Computed values

Compound; Symmetry; Case; Theory; Result
barium bismuth niobium oxide Ba2BiNbO6; Amm2, No. 38; -; r2SCAN; atomic volume 16.9 A^3/atom
gallium nitride Ga4N; Pm-3m, No. 221; -; r2SCAN; density of states N(E) averaged over approximately EF ± 0.2 eV 0.501 states/eV per atom
niobium tungsten oxide NbWO4; Cmmm, No. 65; ε_[010] = +1.6%, uniaxial; PBEsol; "density of states N(E) averaged over approximately EF ± 0.2 eV 0.479 states/eV per atom; strain energy 4.511 meV per atom; uniaxial tensile stress (negative in compression) 8.324 GPa"
sodium lithium sulfide NaLiS2; P63/mmc, No. 194; (0001)-plane biaxial strain: +0.75%; LDA; electron effective mass m* 0.36 m0
Fe3Ni5; Pmm2; -1% biaxial strain in the (001) plane; MEAM (force field); atomic volume 11.3 A^3/atom
GeSi3; R3m, No. 160; -; PBEsol; atomic volume 20.6 A^3/atom
ScInSi2O7; C2, No. 5; (010)-plane biaxial strain: -2%; PBEsol; "lattice parameter a 6.439 Å; b-axis lattice constant 8.783 Å; lattice parameter c 4.622 Å; density ρ 4.270 g/cm^3; average nearest-neighbour interatomic distance 1.715 Å; shortest Si nearest-neighbour distance 1.610 Å"
MgCdZnO3; P-3m1; P-3m1 order with 33% unlike pairs; PBEsol; electron effective mass m* 0.20 m0